At the PBEsol level, a (100)-oriented surface of YMn2GeC [Cmcm] (5.6 Å film) shows a net magnetization of 0.72 μB/atom.

According to LDA, a (11-20)-oriented surface of ordered Ta0.5Nb0.5N [P-6m2] (7.4 Å film) has an electronic density of states near the Fermi level (within about 0.2 eV) of 0.549 states/eV per atom.

At the PBE level, a (10-11)-oriented surface of Sn4As3 [R-3m] (3.6 Å film) shows a work function of 4.39 eV.

According to r2SCAN, the neutral V_Ti defect (site 1 of 2) in NbWTi2O8 [Pm] (24-atom cell) has an average outward relaxation of the first-neighbor shell around the defect of 0.153 Å and a maximum change in position of a host atom of 0.266 Å.

At the PBEsol level, the (100) surface of epsilon-Ag3Sn [Pmmn] (4.8 Å film) shows an average nearest-neighbor distance ⟨dNN⟩ of 2.914 Å, a slab thickness between the outermost nuclei of 2.541 Å and a minimum atomic pair distance r_min of 2.908 Å.

According to PBE, a (100)-oriented surface of Si3CGe2 [Imm2] (5.4 Å film) has a work function of 4.92 eV.

According to PBEsol+D3(BJ), the (100) surface of rutile GeO2 [P42/mnm] (8.9 Å film) (remark: doubtful: it includes the strain energy of another functional's geometry) has a surface formation energy of 1.55 J/m2.

At the LDA level, a (110)-oriented surface of PtNiSi2 [P4mm] (6.9 Å film) shows an electronic density of states near the Fermi level (within about 0.2 eV) of 0.257 states/eV per atom.

At the r2SCAN level, Si substituting for Al in Al4SbAs3 [P-42m] (under +1.5% of biaxial strain in the (001) plane, 6.25% Si) shows a calculated largest energy gap near the Fermi level of 0.835 eV and a calculated HOMO-LUMO energy gap ΔEHL of 0.000 eV.

At the PET-OMat-S (machine-learned potential) level, NbW3C4 [Imm2] shows a bulk elastic modulus of 350 GPa.

At the r²SCAN+D3(BJ)-ATM level, a sheet of Sb6SSe4Te4 (remark: doubtful) shows a CBM depth below vacuum of 4.50 eV.

At the PBE0@PBE level, ordered WS0.25Se1.75 [P3m1] shows a calculated largest energy gap near the Fermi level of 1.846 eV and a calculated HOMO-LUMO energy gap ΔEHL of 1.846 eV.

At the LDA level, In2MnFeO6 [P-6m2] shows an electronic density of states near the Fermi level (within about 0.4 eV) of 0.173 states/eV per atom, a near-EF spin polarization of -15.27 % and a maximum spin magnetic moment on a single atom of 4.070 Bohr magnetons.

According to PBE, ordered ZnS0.5Se0.5 [P3m1] has a calculated largest energy gap near the Fermi level of 1.304 eV and a calculated HOMO-LUMO energy gap ΔEHL of 1.304 eV.

At the PBE level, the (100) surface of PdNiSi2 [P21] (4.5 Å film) (remark: doubtful) shows a work function of 4.83 eV.

At the MACE-MPA-0 (machine-learned potential) level, a (11-20)-oriented surface of CoPd [R-3m] (5.3 Å film) shows a surface formation energy of 1.67 J/m2.